Computed values

At the GGA-PBEsol level, a neutral Cu interstitial in BaPbZr2O6 in Cm (30-atom cell) shows a calculated largest energy gap near the Fermi level of 1.526 eV and a calculated HOMO-LUMO gap of 0.000 eV. At the HSE06 level, arsenic on the sulfur site in zinc thiogallate (ZnGa2S4) in P-42m (1 in 16) shows a calculated largest energy gap near the Fermi level of 1.549 eV, a calculated HOMO-LUMO gap of 1.549 eV, a net spin magnetisation per cell of 1 μB and a maximum atom-resolved spin moment of 0.424 μB. According to HSE06, beryllium on the nickel site in 2H-barium nickelate (1 in 6) (remark: doubtful) has a calculated largest energy gap near the Fermi level of 1.839 eV. At the r2SCANh level, a neutral oxygen vacancy (site 1 of 3) in ZnCrPO5 in P-1 (32-atom cell) shows a calculated largest energy gap near the Fermi level of 2.871 eV, a calculated HOMO-LUMO gap of 2.871 eV, a net spin magnetisation per cell of 0.000 μB and a maximum atom-resolved spin moment of 2.604 μB.